DFT results

Crystal, System, Method, Remark, Ionization energy of the face with the higher pre-doping vacuum level [eV], Ionisation potential at the surface with the lower vacuum level before doping [eV], χ at the face whose vacuum level was higher before doping [eV], Electron affinity at the face with the lower vacuum level before doping [eV], Calculated Eg (counting any surface states) [eV]
isolated slab with 6 metal-atom layers built from bulk P21/c Hf0.5Zr0.5O2 in the (001) orientation, "Hf and Zr in alternate planes, 2×1 cell, bare, doped with 1 Y for Hf and 1 interstitial H per 53 Å² cell, dopants in the middle layers", one-shot HSE06 on r2SCAN+rVV10 orbitals and geometries, not checked against measurements; the k-mesh can miss a band edge, 8.29, 8.10, 3.09, 2.90, 5.20